Relaxed structures from a DFT study of these cases:
- (cyclopentadienyl)tris(dimethylamido)hafnium adsorbed on Si0.5Ge0.5(100)-(2×1), with one H on each dimer atom
- the reaction Ge-H* + HfCp(NMe2)3 → Ge-Hf(C5H5)(NMe2)2* + HNMe2 (HfCp(NMe2)3 = (cyclopentadienyl)tris(dimethylamido)hafnium) on Si0.5Ge0.5(100)-(2×1), with one H on each dimer atom
- the reaction Si-H* + HfCp(NMe2)3 → Si-Hf(C5H5)(NMe2)2* + HNMe2 (HfCp(NMe2)3 = (cyclopentadienyl)tris(dimethylamido)hafnium) on Si0.5Ge0.5(100)-(2×1), with one H on each dimer atom
- the reaction Si-H* + HfCp(NMe2)3 → Si-NMe2* + HfH(C5H5)(NMe2)2 (HfCp(NMe2)3 = (cyclopentadienyl)tris(dimethylamido)hafnium) on Si0.5Ge0.5(100)-(2×1), with one H on each dimer atom

They can include metastable forms and reference structures, such as a clean host or a free molecule. Learned potentials proposed many of the starting structures, and made any amorphous part.

A slab (C9Ge28H40HfN2Si28), relaxed in r2SCAN+rVV10 with the first 32 atoms held:
108
Lattice="11.0667 0 0 0 11.0667 0 0 0 32.5" pbc="T T F"
H 3.598 0.842 6.015
H 9.121 0.841 6.006
H 4.704 1.916 6.021
H 10.257 1.954 6.036
H 0.807 3.582 6.037
H 6.372 3.599 6.017
H 1.93 4.685 6.029
H 7.483 4.721 6.046
H 9.133 6.326 6.044
H 3.584 6.371 6
H 4.724 7.488 6.036
H 10.237 7.505 6.044
H 0.831 9.102 6.049
H 6.342 9.119 6.042
H 1.928 10.234 6.017
H 7.467 10.225 6.018
Ge 2.767 0 6.959
Ge 8.3 0 6.959
Si 0 2.767 6.959
Ge 5.533 2.767 6.959
Ge 2.767 5.533 6.959
Si 8.3 5.533 6.959
Si 0 8.3 6.959
Si 5.533 8.3 6.959
Si 1.383 1.383 8.343
Ge 6.917 1.383 8.343
Si 4.15 4.15 8.343
Ge 9.683 4.15 8.343
Si 1.383 6.917 8.343
Si 6.917 6.917 8.343
Ge 4.15 9.683 8.343
Ge 9.683 9.683 8.343
Si 2.72 2.812 9.675
Si 0.05 5.509 9.703
Ge 5.529 5.534 9.726
Ge 2.755 8.278 9.739
Si 8.263 8.301 9.686
Si 5.548 11.047 9.711
Ge -0.001 0.044 9.767
Ge 8.335 2.743 9.785
Ge 4.115 1.388 10.978
Ge 9.668 6.897 10.985
Si 1.362 4.126 11.144
Si 6.941 4.167 11.059
Si 1.398 9.692 11.061
Si 9.724 1.414 11.232
Ge 4.145 6.913 11.228
Ge 6.909 9.667 11.158
Ge 5.542 2.773 12.351
Si 8.284 5.548 12.362
Ge 0.006 8.292 12.369
Si 2.765 11.064 12.35
Si 0.028 2.784 12.609
Ge 2.698 5.497 12.639
Si 5.539 8.302 12.619
Ge 8.35 11.063 12.613
Si 1.46 1.289 13.837
Si 6.988 6.85 13.832
Si 4.087 9.769 13.804
Ge 6.842 1.435 13.915
Ge 4.226 4.076 13.926
Ge 9.649 4.302 13.89
Si 9.788 9.603 13.867
Ge 1.223 6.935 14.004
Si 0.519 10.554 15.041
Si 5.02 0.431 15.081
Ge 3.305 2.157 15.121
Ge 7.769 3.337 15.134
Si 6.056 5.083 15.089
Ge 8.808 7.8 15.086
Ge 2.281 8.859 15.084
Si 10.503 6.029 15.376
H 10.507 2.202 16.237
H 8.292 8.332 16.438
H 5.362 0.021 16.477
H 0.636 3.477 16.493
H 5.707 5.484 16.49
H 2.717 8.637 16.541
H 0.164 10.882 16.456
H 2.958 2.488 16.579
H 8.127 3.022 16.599
C 0.086 2.661 17
H 0.838 1.924 17.307
H 7.821 6.506 17.657
H 3.089 6.692 17.86
Hf 10.71 5.132 18.029
N 10.391 3.166 18.124
H 9.006 1.582 18.203
H 3.465 4.279 18.246
H 1.502 7.377 18.181
N 1.621 5.286 18.421
H 9.831 8.126 18.393
C 8.512 6.329 18.467
C 2.209 6.609 18.509
C 9.722 2.114 18.845
H 2.112 3.282 18.811
C 2.558 4.275 18.865
C 9.575 7.186 18.86
H 10.445 1.371 19.21
H 7.843 4.369 19.25
C 8.516 5.21 19.319
H 2.525 6.847 19.537
H 9.185 2.517 19.702
H 2.87 4.454 19.905
C 10.231 6.59 19.96
C 9.589 5.354 20.231
H 0.017 6.989 20.487
H 9.87 4.653 21.003

A slab (C2Ge28H29NSi28), relaxed in r2SCAN+rVV10 with the first 32 atoms held:
88
Lattice="11.0667 0 0 0 11.0667 0 0 0 32.5" pbc="T T F"
H 3.598 0.842 6.015
H 9.121 0.841 6.005
H 4.704 1.916 6.021
H 10.257 1.954 6.036
H 0.807 3.582 6.037
H 6.372 3.599 6.017
H 1.93 4.685 6.029
H 7.483 4.721 6.046
H 9.133 6.326 6.044
H 3.584 6.371 6
H 4.724 7.489 6.036
H 10.237 7.505 6.044
H 0.831 9.102 6.049
H 6.342 9.119 6.042
H 1.928 10.234 6.017
H 7.467 10.225 6.018
Ge 2.767 0 6.959
Ge 8.3 0 6.959
Si 0 2.767 6.959
Ge 5.533 2.767 6.959
Ge 2.767 5.533 6.959
Si 8.3 5.533 6.959
Si 0 8.3 6.959
Si 5.533 8.3 6.959
Si 1.383 1.383 8.343
Ge 6.917 1.383 8.343
Si 4.15 4.15 8.343
Ge 9.683 4.15 8.343
Si 1.383 6.917 8.343
Si 6.917 6.917 8.343
Ge 4.15 9.683 8.343
Ge 9.683 9.683 8.343
Si 2.724 2.808 9.675
Si 0.05 5.512 9.704
Ge 5.534 5.533 9.719
Ge 2.753 8.278 9.742
Si 8.258 8.304 9.688
Si 5.549 11.047 9.715
Ge -0.001 0.043 9.761
Ge 8.333 2.741 9.786
Ge 4.117 1.384 10.985
Ge 9.665 6.901 10.986
Si 1.369 4.13 11.137
Si 6.934 4.164 11.058
Si 1.392 9.695 11.06
Si 9.718 1.4 11.226
Ge 4.161 6.916 11.218
Ge 6.906 9.667 11.169
Ge 5.535 2.776 12.363
Si 8.279 5.547 12.355
Ge 11.053 8.315 12.372
Si 2.766 11.056 12.354
Si 0.036 2.767 12.58
Ge 2.724 5.5 12.619
Si 5.533 8.304 12.635
Ge 8.343 11.064 12.63
Si 1.458 1.287 13.823
Ge 9.631 4.242 13.849
Si 6.984 6.841 13.839
Si 4.079 9.772 13.831
Ge 6.833 1.44 13.927
Ge 4.225 4.079 13.946
Si 9.777 9.614 13.908
Ge 1.267 6.966 13.951
Si 5.004 0.447 15.098
Ge 3.272 2.166 15.138
Si 6.065 5.078 15.113
Ge 8.782 7.8 15.113
Ge 2.264 8.871 15.115
Si 0.509 10.59 15.07
Ge 7.776 3.326 15.158
Si 10.483 6.039 15.18
H 0.084 3.53 16.309
H 5.351 0.037 16.491
H 5.718 5.491 16.505
H 8.327 8.184 16.531
H 0.166 11.003 16.465
H 2.866 2.477 16.588
H 8.188 2.979 16.599
H 2.674 8.554 16.564
N 10.752 5.535 16.809
C 0.337 4.265 17.077
H 1.432 4.361 17.105
H 10.517 7.46 17.622
C 11.027 6.521 17.842
H 1.036 6.728 17.936
H 0.008 3.871 18.044
H 10.667 6.158 18.81

A slab (C2Ge28H29NSi28), relaxed in r2SCAN+rVV10 with the first 32 atoms held:
88
Lattice="11.0667 0 0 0 11.0667 0 0 0 32.5" pbc="T T F"
H 3.598 0.842 6.015
H 9.121 0.841 6.005
H 4.704 1.916 6.021
H 10.257 1.954 6.036
H 0.807 3.582 6.037
H 6.372 3.599 6.016
H 1.93 4.685 6.029
H 7.483 4.721 6.046
H 9.133 6.326 6.044
H 3.584 6.371 6
H 4.724 7.488 6.036
H 10.237 7.505 6.044
H 0.831 9.102 6.049
H 6.342 9.119 6.042
H 1.928 10.234 6.016
H 7.467 10.225 6.018
Ge 2.767 0 6.959
Ge 8.3 0 6.959
Si 0 2.767 6.959
Ge 5.533 2.767 6.959
Ge 2.767 5.533 6.959
Si 8.3 5.533 6.959
Si 0 8.3 6.959
Si 5.533 8.3 6.959
Si 1.383 1.383 8.343
Ge 6.917 1.383 8.343
Si 4.15 4.15 8.343
Ge 9.683 4.15 8.343
Si 1.383 6.917 8.343
Si 6.917 6.917 8.343
Ge 4.15 9.683 8.343
Ge 9.683 9.683 8.343
Si 2.724 2.807 9.675
Si 0.05 5.512 9.703
Ge 5.534 5.533 9.719
Ge 2.753 8.278 9.742
Si 8.258 8.304 9.688
Si 5.549 11.047 9.715
Ge -0.001 0.043 9.761
Ge 8.333 2.741 9.786
Ge 4.117 1.384 10.985
Ge 9.665 6.901 10.986
Si 1.37 4.13 11.137
Si 6.934 4.164 11.059
Si 1.392 9.695 11.06
Si 9.718 1.4 11.226
Ge 4.161 6.916 11.218
Ge 6.906 9.667 11.169
Ge 5.534 2.776 12.364
Si 8.279 5.547 12.355
Ge 11.052 8.315 12.372
Si 2.766 11.056 12.353
Si 0.037 2.767 12.58
Ge 2.724 5.499 12.618
Si 5.533 8.304 12.635
Ge 8.343 11.064 12.63
Si 1.458 1.287 13.823
Ge 9.631 4.241 13.849
Si 6.984 6.841 13.839
Si 4.078 9.772 13.83
Ge 6.832 1.44 13.927
Ge 4.224 4.079 13.946
Si 9.777 9.614 13.908
Ge 1.266 6.965 13.95
Si 5.003 0.447 15.098
Ge 3.271 2.166 15.138
Si 6.066 5.078 15.112
Ge 8.782 7.801 15.113
Ge 2.263 8.871 15.115
Si 0.509 10.589 15.07
Ge 7.776 3.325 15.157
Si 10.482 6.039 15.18
H 0.073 3.529 16.318
H 5.35 0.036 16.491
H 5.723 5.491 16.506
H 8.328 8.183 16.532
H 0.166 11.002 16.465
H 2.864 2.479 16.587
H 8.187 2.979 16.599
H 2.673 8.553 16.564
N 10.752 5.537 16.808
C 0.328 4.265 17.085
H 1.424 4.354 17.12
H 10.526 7.468 17.61
C 11.021 6.524 17.842
H 1.03 6.719 17.953
H 11.057 3.875 18.051
H 10.641 6.17 18.806

A slab (C11Ge28H47HfN3Si28), relaxed in r2SCAN+rVV10 with the first 32 atoms held:
118
Lattice="11.0667 0 0 0 11.0667 0 0 0 32.5" pbc="T T F"
H 3.598 0.842 6.015
H 9.121 0.841 6.005
H 4.704 1.916 6.021
H 10.257 1.954 6.036
H 0.807 3.582 6.037
H 6.372 3.599 6.016
H 1.93 4.685 6.029
H 7.483 4.721 6.046
H 9.133 6.326 6.044
H 3.584 6.371 6
H 4.724 7.489 6.036
H 10.237 7.505 6.044
H 0.831 9.102 6.049
H 6.342 9.119 6.042
H 1.928 10.234 6.016
H 7.467 10.225 6.018
Ge 2.767 0 6.959
Ge 8.3 0 6.959
Si 0 2.767 6.959
Ge 5.533 2.767 6.959
Ge 2.767 5.533 6.959
Si 8.3 5.533 6.959
Si 0 8.3 6.959
Si 5.533 8.3 6.959
Si 1.383 1.383 8.343
Ge 6.917 1.383 8.343
Si 4.15 4.15 8.343
Ge 9.683 4.15 8.343
Si 1.383 6.917 8.343
Si 6.917 6.917 8.343
Ge 4.15 9.683 8.343
Ge 9.683 9.683 8.343
Si 2.726 2.806 9.674
Si 0.05 5.514 9.703
Ge 5.537 5.53 9.72
Ge 2.754 8.278 9.741
Si 8.258 8.304 9.689
Si 5.551 11.047 9.715
Ge 11.059 0.049 9.757
Ge 8.331 2.739 9.788
Ge 4.122 1.386 10.985
Ge 9.664 6.901 10.986
Si 1.39 9.706 11.045
Si 1.366 4.126 11.133
Si 6.934 4.159 11.065
Si 9.709 1.394 11.233
Ge 4.17 6.919 11.216
Ge 6.909 9.669 11.173
Si 2.762 11.058 12.343
Ge 5.538 2.77 12.375
Si 8.284 5.54 12.358
Ge 11.047 8.337 12.356
Si 0.032 2.761 12.576
Ge 2.736 5.492 12.602
Si 5.543 8.304 12.639
Ge 8.337 11.058 12.655
Si 1.454 1.286 13.811
Si 6.996 6.835 13.845
Si 4.073 9.773 13.817
Ge 4.222 4.079 13.947
Ge 9.635 4.231 13.853
Ge 1.295 6.993 13.895
Si 9.78 9.603 13.93
Ge 6.826 1.439 13.96
Si 4.959 0.455 15.098
Ge 3.238 2.187 15.14
Si 6.063 5.079 15.112
Si 10.556 6.045 15.109
Ge 8.816 7.755 15.126
Ge 2.269 8.871 15.112
Si 0.521 10.59 15.069
Ge 7.782 3.333 15.177
H 5.242 0.012 16.493
H 5.711 5.504 16.5
H 10.951 5.671 16.495
H 0.202 11.012 16.464
H 2.81 2.518 16.579
H 8.182 3.014 16.628
H 8.4 8.075 16.568
H 2.673 8.528 16.556
H 8.77 10.693 16.694
H 10.553 3.248 17.015
H 7.392 0.658 17.082
H 5.808 2.212 17.539
H 7.375 10.016 17.548
C 8.011 10.913 17.463
H 9.089 5.177 17.929
H 10.732 1.818 18.045
C 10.641 2.905 18.06
H 10.271 9.973 18.45
H 0.51 3.326 18.457
C 5.932 2.39 18.597
N 8.625 0.201 18.721
H 6.558 4.521 18.655
N 9.5 3.314 18.861
C 9.392 4.756 18.903
C 6.322 3.613 19.188
H 10.356 5.216 19.163
C 9.482 10.195 19.185
H 8.916 9.261 19.334
H 5.425 0.417 19.497
C 5.724 1.447 19.63
H 8.662 5.077 19.648
Hf 8.226 1.953 19.698
H 9.961 10.463 20.126
C 6.352 3.432 20.588
C 5.984 2.091 20.863
H 10.676 3.064 21.338
H 6.62 4.176 21.325
N 9.181 1.606 21.457
H 5.912 1.644 21.843
H 7.869 0.018 21.897
C 10.296 2.322 22.04
H 0.052 1.637 22.296
C 8.675 0.594 22.362
H 9.463 10.945 22.638
H 10.009 2.839 22.969
H 8.286 1.026 23.297
